Simulation summary

With HSE, we obtain for H_i near the Si3N4/Al0.25Ga0.75N interface, both polar faces of Al0.25Ga0.75N (interface 2: Si3N4 on N-face Al0.25Ga0.75N(000-1), distance into amorphous Si3N4: 5.4 Å, coordination at charge +1: 1 N, at charge -1: 1 Si) (remark: one site in one model; shallow levels aren't counted) a stable charge state at the VBM of Al0.25Ga0.75N of 1 e and a stable charge state at the CBM of Al0.25Ga0.75N of -1 e.